Computed values

Within r²SCAN, La at the Σ9 symmetric tilt boundary with GB plane (114) and tilt axis [11̄0] in bcc Mo (solute concentration at the boundary of 1 atom/0.84 nm²) (remark: this method missed its lab check) is found to have a segregation energy at the most stable site, relative to a substitutional site in bulk Mo (negative = favorable segregation) of -3.15 eV.